WTlO3 (I41/a) by r2SCAN+U => gain of the lowest order found, collinear or not, over the try's own 0.0 meV per magnetic atom, gain of a non-collinear order with the crystal held 0.0 meV per magnetic atom, gain of a non-collinear order over the lowest collinear one 0.0 meV per magnetic atom, gain of a non-coplanar order over the lowest flat or collinear one 0.0 meV per magnetic atom, lead of the lowest order, collinear or not, over parallel spins 0.0 meV per magnetic atom, magnetisation with spins free to turn 0.14 T
IrMgBa2O6 (Fm-3m) by r²SCAN => gain of the lowest order found, collinear or not, over the try's own 0.0 meV per magnetic atom, gain of a non-collinear order with the crystal held 0.0 meV per magnetic atom, gain of a non-collinear order over the lowest collinear one 0.0 meV per magnetic atom, gain of a non-coplanar order over the lowest flat or collinear one 0.0 meV per magnetic atom, lead of the lowest order, collinear or not, over parallel spins 66 meV per magnetic atom, magnetisation with spins free to turn 0.00 T
Cu5FeRh6O13 (P-6m2) by r2SCAN+U => gain of the lowest order found, collinear or not, over the try's own 22.5 meV per magnetic atom, gain of a non-collinear order with the crystal held 27.5 meV per magnetic atom, angle between the nearest spins that lie on no one line 120 °, gain of a non-collinear order over the lowest collinear one 22.5 meV per magnetic atom, gain of a non-coplanar order over the lowest flat or collinear one 0.0 meV per magnetic atom, magnetisation with spins free to turn 0.00 T
Fe2GeO5 (P-1) by r2SCAN+U => gain of the lowest order found, collinear or not, over the try's own 0.0 meV per magnetic atom, gain of a non-collinear order with the crystal held 0.0 meV per magnetic atom, gain of a non-collinear order over the lowest collinear one 0.0 meV per magnetic atom, gain of a non-coplanar order over the lowest flat or collinear one 0.0 meV per magnetic atom, lead of the lowest order, collinear or not, over parallel spins 48 meV per magnetic atom, magnetisation with spins free to turn 0.00 T
Cu3MgGeTc3O12 (R3) by r2SCAN+U => gain of the lowest order found, collinear or not, over the try's own 13.5 meV per magnetic atom, gain of a non-collinear order with the crystal held 11.9 meV per magnetic atom, angle between the nearest spins that lie on no one line 121 °, gain of a non-collinear order over the lowest collinear one 13.5 meV per magnetic atom, gain of a non-coplanar order over the lowest flat or collinear one 0.0 meV per magnetic atom, lead of the lowest order, collinear or not, over parallel spins 167 meV per magnetic atom
Mn2NF3 (F-43m) by r2SCAN+U+rVV10 => gain of the lowest order found, collinear or not, over the try's own 0.0 meV per magnetic atom, gain of a non-collinear order with the crystal held 0.0 meV per magnetic atom, gain of a non-collinear order over the lowest collinear one 0.0 meV per magnetic atom, gain of a non-coplanar order over the lowest flat or collinear one 0.0 meV per magnetic atom, lead of the lowest order, collinear or not, over parallel spins 0.0 meV per magnetic atom, magnetisation with spins free to turn 1.05 T
ScCu3O6 (Cmmm) by r2SCAN+U => gain of the lowest order found, collinear or not, over the try's own 0.0 meV per magnetic atom, gain of a non-collinear order with the crystal held 0.0 meV per magnetic atom, gain of a non-collinear order over the lowest collinear one 0.0 meV per magnetic atom, gain of a non-coplanar order over the lowest flat or collinear one 0.0 meV per magnetic atom, lead of the lowest order, collinear or not, over parallel spins 46 meV per magnetic atom, magnetisation with spins free to turn 0.00 T
Fe3O4 (P21/m) by r2SCAN+U => gain of the lowest order found, collinear or not, over the try's own 1.5 meV per magnetic atom, gain of a non-collinear order with the crystal held 1.4 meV per magnetic atom, angle between the nearest spins that lie on no one line 99 °, gain of a non-collinear order over the lowest collinear one 1.5 meV per magnetic atom, gain of a non-coplanar order over the lowest flat or collinear one 0.0 meV per magnetic atom, lead of the lowest order, collinear or not, over parallel spins 162 meV per magnetic atom